First-principles data

| crystal | space group | system | functional | density of states within about 0.4 eV of the Fermi level [states/eV per atom] |
|---|---|---|---|---|
| Ta3CN2 | P-6m2 | Si incorporated on the C sublattice, 1 in 8 | r2SCAN meta-GGA | 0.408 |
| Y3Cu4Si2 | C2/m | neutral Y vacancy defect (site 2 of 2), 27-atom cell | DFT-LDA | 0.537 |